First-principles data

Fr3(SO4)2 (C2/m) by DFT-r2SCAN → sulfur 3p occupation number per atom 1.2, S 3p-band center vs. VBM (occupied states) -5.79 eV, oxygen 2p occupation number per atom 4.9, O 2p-band center vs. VBM (occupied states) -2.64 eV
Rh8SnSb2 (Immm) by DFT-r2SCAN → rhodium 4d occupation number per atom 8.4, occupied Rh 4d band center relative to the Fermi level -2.56 eV, tin 5s occupation number per atom 1.3, occupied Sn 5s band center relative to the Fermi level -8.58 eV, tin 5p occupation number per atom 2.6, occupied Sn 5p band center relative to the Fermi level -4.30 eV
MnPt8Cu2 (C2/m) by DFT-r2SCAN → manganese 3d occupation number per atom 5.5, occupied Mn 3d band center relative to the Fermi level -2.91 eV, platinum 5d occupation number per atom 9.0, occupied Pt 5d band center relative to the Fermi level -3.39 eV, copper 3d occupation number per atom 9.7, occupied Cu 3d band center relative to the Fermi level -2.34 eV
Ra4GdIr3O12 (R-3m) by DFT-r2SCAN → gadolinium 5d occupation number per atom 1.5, occupied Gd 5d band center relative to the Fermi level -4.02 eV, gadolinium 4f occupation number per atom 7.1, occupied Gd 4f band center relative to the Fermi level -3.32 eV, iridium 5d occupation number per atom 6.6, occupied Ir 5d band center relative to the Fermi level -4.17 eV
Cm(OH)2Br (P2_1/m) by DFT-r2SCAN → Cm 6d orbital occupancy per atom 1.2, centre of the filled Cm 6d band with respect to the valence band maximum -3.01 eV, Cm 5f orbital occupancy per atom 7.1, centre of the filled Cm 5f band with respect to the valence band maximum -1.00 eV, oxygen 2p occupation number per atom 4.9, O 2p-band center vs. VBM (occupied states) -3.27 eV
Hf2Zn (I4/mcm) by DFT-r2SCAN → hafnium 5d occupation number per atom 3.3, occupied Hf 5d band center relative to the Fermi level -1.42 eV, zinc 3d occupation number per atom 9.9, occupied Zn 3d band center relative to the Fermi level -7.33 eV
Ca3InAs2N (Immm) by DFT-r2SCAN → arsenic 4p occupation number per atom 4.6, occupied As 4p band center relative to the Fermi level -1.61 eV, nitrogen 2p occupation number per atom 4.6, occupied N 2p band center relative to the Fermi level -2.36 eV
Y4AgTe2Se (P2/m) by r²SCAN+rVV10 → silver 4d occupation number per atom 9.7, occupied Ag 4d band center relative to the Fermi level -5.53 eV, yttrium 4d occupation number per atom 2.2, occupied Y 4d band center relative to the Fermi level -2.72 eV, tellurium 5s occupation number per atom 1.6, occupied Te 5s band center relative to the Fermi level -12.54 eV
ScAu5 (P-62m) by DFT-r2SCAN → scandium 3d occupation number per atom 1.9, occupied Sc 3d band center relative to the Fermi level -2.90 eV, gold 5d occupation number per atom 9.7, occupied Au 5d band center relative to the Fermi level -4.66 eV
Tl4AsI7 (C2/m) by r²SCAN+rVV10 → iodine 5p occupation number per atom 5.2, I 5p-band center vs. VBM (occupied states) -1.58 eV
Sc4Ru7Si6 (Im-3m) by DFT-r2SCAN → scandium 3d occupation number per atom 1.8, occupied Sc 3d band center relative to the Fermi level -2.36 eV, ruthenium 4d occupation number per atom 7.5, occupied Ru 4d band center relative to the Fermi level -2.43 eV, silicon 3p occupation number per atom 2.8, occupied Si 3p band center relative to the Fermi level -3.31 eV
Ca3Pd2Zn3 (Cmcm) by DFT-r2SCAN → palladium 4d occupation number per atom 9.7, occupied Pd 4d band center relative to the Fermi level -3.09 eV, zinc 3d occupation number per atom 10, occupied Zn 3d band center relative to the Fermi level -7.37 eV
MoPd2Ag (P4/mmm) by DFT-r2SCAN → molybdenum 4d occupation number per atom 5.1, occupied Mo 4d band center relative to the Fermi level -2.66 eV, palladium 4d occupation number per atom 9.2, occupied Pd 4d band center relative to the Fermi level -3.24 eV, silver 4d occupation number per atom 9.8, occupied Ag 4d band center relative to the Fermi level -4.52 eV
Sr4Sn5Ge2 (P2/m) by DFT-r2SCAN → germanium 4p occupation number per atom 3.3, occupied Ge 4p band center relative to the Fermi level -2.89 eV
NpCu2Ge2 (I4/mmm) by DFT-r2SCAN → germanium 4s occupation number per atom 1.3, occupied Ge 4s band center relative to the Fermi level -9.24 eV, germanium 4p occupation number per atom 3.1, occupied Ge 4p band center relative to the Fermi level -3.44 eV
ScZr2Au (P4mm) by DFT-r2SCAN → scandium 3d occupation number per atom 1.8, occupied Sc 3d band center relative to the Fermi level -1.57 eV, zirconium 4d occupation number per atom 3.1, occupied Zr 4d band center relative to the Fermi level -1.35 eV, gold 5d occupation number per atom 9.6, occupied Au 5d band center relative to the Fermi level -5.23 eV
K6O(AsO4)Cl (F-43m) by DFT-r2SCAN → potassium 3p occupation number per atom 6.0, K 3p-band center vs. VBM (occupied states) -13.31 eV, arsenic 4s occupation number per atom 0.5, As 4s-band center vs. VBM (occupied states) -8.73 eV, arsenic 4p occupation number per atom 1.2, As 4p-band center vs. VBM (occupied states) -5.25 eV
Ti2FePt (P4/mmm) by DFT-r2SCAN → titanium 3d occupation number per atom 2.9, occupied Ti 3d band center relative to the Fermi level -2.31 eV, iron 3d occupation number per atom 6.8, occupied Fe 3d band center relative to the Fermi level -2.22 eV, platinum 5d occupation number per atom 8.9, occupied Pt 5d band center relative to the Fermi level -4.29 eV
Mn3Co4As (I4/mmm) by DFT-r2SCAN → arsenic 4p occupation number per atom 3.8, occupied As 4p band center relative to the Fermi level -5.47 eV
Sr3Rh4Sn4 (I-43m) by DFT-r2SCAN → rhodium 4d occupation number per atom 8.5, occupied Rh 4d band center relative to the Fermi level -2.41 eV, tin 5s occupation number per atom 1.5, occupied Sn 5s band center relative to the Fermi level -7.70 eV, tin 5p occupation number per atom 3.0, occupied Sn 5p band center relative to the Fermi level -2.67 eV
KV3Sb5 (P6/mmm) by r²SCAN+rVV10 → potassium 3p occupation number per atom 6.0, occupied K 3p band center relative to the Fermi level -15.51 eV, vanadium 3d occupation number per atom 4.0, occupied V 3d band center relative to the Fermi level -1.95 eV, antimony 5s occupation number per atom 1.7, occupied Sb 5s band center relative to the Fermi level -9.64 eV
calcium dodecahydro-closo-dodecaborate (CaB12H12) (C2/c) by DFT-r2SCAN → boron 2p occupation number per atom 2.4, B 2p-band center vs. VBM (occupied states) -2.40 eV, hydrogen 1s occupation number per atom 1.0, H 1s-band center vs. VBM (occupied states) -2.59 eV
C14H14CdN2O5S2 (C2/c) by r²SCAN+rVV10 → carbon 2p occupation number per atom 2.6, C 2p-band center vs. VBM (occupied states) -5.15 eV, oxygen 2p occupation number per atom 4.8, O 2p-band center vs. VBM (occupied states) -3.30 eV, sulfur 3p occupation number per atom 3.8, S 3p-band center vs. VBM (occupied states) -2.52 eV
C5H12CdCl3N (Cc) by r²SCAN+rVV10 → nitrogen 2p occupation number per atom 4.0, N 2p-band center vs. VBM (occupied states) -7.19 eV, hydrogen 1s occupation number per atom 0.7, H 1s-band center vs. VBM (occupied states) -4.69 eV, cadmium 4d occupation number per atom 10, Cd 4d-band center vs. VBM (occupied states) -6.36 eV
Mn3Ga4 (C2/m) by DFT-r2SCAN → manganese 3d occupation number per atom 5.7, occupied Mn 3d band center relative to the Fermi level -2.54 eV, gallium 4s occupation number per atom 1.2, occupied Ga 4s band center relative to the Fermi level -6.47 eV, gallium 4p occupation number per atom 2.3, occupied Ga 4p band center relative to the Fermi level -3.63 eV
C6H12N2O8 (P21/c) by r²SCAN+rVV10 → carbon 2p occupation number per atom 2.1, C 2p-band center vs. VBM (occupied states) -5.58 eV, hydrogen 1s occupation number per atom 0.5, H 1s-band center vs. VBM (occupied states) -6.36 eV, oxygen 2p occupation number per atom 4.7, O 2p-band center vs. VBM (occupied states) -3.24 eV
TlAgB2Cl8 (R-3) by r²SCAN+rVV10 → thallium 6s occupation number per atom 2.0, Tl 6s-band center vs. VBM (occupied states) -2.94 eV, thallium 6p occupation number per atom 0.7, silver 4d occupation number per atom 9.9, Ag 4d-band center vs. VBM (occupied states) -1.49 eV, boron 2p occupation number per atom 2.1
Er2Ti3Si4 (P4_12_12) by DFT-r2SCAN → erbium 5d occupation number per atom 2.4, occupied Er 5d band center relative to the Fermi level -2.49 eV, titanium 3d occupation number per atom 2.9, occupied Ti 3d band center relative to the Fermi level -1.49 eV, silicon 3p occupation number per atom 3.1, occupied Si 3p band center relative to the Fermi level -2.80 eV
VCo3Ni12 (P4/mmm) by DFT-r2SCAN → vanadium 3d occupation number per atom 4.0, occupied V 3d band center relative to the Fermi level -2.80 eV, cobalt 3d occupation number per atom 7.7, occupied Co 3d band center relative to the Fermi level -3.12 eV, nickel 3d occupation number per atom 8.8, occupied Ni 3d band center relative to the Fermi level -2.41 eV
HfPd2Au4 (C2/m) by DFT-r2SCAN → hafnium 5d occupation number per atom 2.9, occupied Hf 5d band center relative to the Fermi level -4.16 eV, palladium 4d occupation number per atom 9.3, occupied Pd 4d band center relative to the Fermi level -3.46 eV, gold 5d occupation number per atom 9.6, occupied Au 5d band center relative to the Fermi level -5.15 eV
Bi8AuAsCl9 (P2_1/c) by r²SCAN+rVV10 → bismuth 6s occupation number per atom 1.9, Bi 6s-band center vs. VBM (occupied states) -10.13 eV, bismuth 6p occupation number per atom 2.5, gold 5d occupation number per atom 9.6, Au 5d-band center vs. VBM (occupied states) -4.17 eV, arsenic 4s occupation number per atom 1.7
Rh2ZnB (R3m) by DFT-r2SCAN → rhodium 4d occupation number per atom 8.4, occupied Rh 4d band center relative to the Fermi level -2.91 eV, zinc 3d occupation number per atom 10, occupied Zn 3d band center relative to the Fermi level -7.16 eV, boron 2p occupation number per atom 2.2, occupied B 2p band center relative to the Fermi level -4.93 eV